Computed values

Compound  Space group  Theory  Remark  Mixing energy relative to La$_4$TeSe$_3$At$_4$ and Y$_4$TeSe$_3$At$_4$ in the Cm structure [meV/atom]
At4 La1 Se3 Te1 Y3  Cm  r²SCAN+D3(BJ)  doubtful: two programs disagree under rVV10  1.028